Calculated properties

formula	system	method	remark	O 1s BE shift (initial state only) vs. mean O BE of the defect-free film [eV]	O 1s binding energy shift without final-state effects, relative to the same atom in the absence of the defect [eV]
reduced-density amorphous InGaZnO4 (ρ = 5.24 g cm⁻³)	O atom (bonded to 2 In and 1 Zn; 2.56 Å from the defect) at an O vacancy (charge 0; the missing O was bonded to 1 In, 1 Ga and 1 Zn; nearest metals Ga at 1.4 Å, Zn at 1.8 Å, In at 2.2 Å, Zn at 3.0 Å and In at 3.5 Å)	r2SCAN meta-GGA	not checked against measurements; a learned potential made the glass; with the core hole its sign may differ	0.15	0.14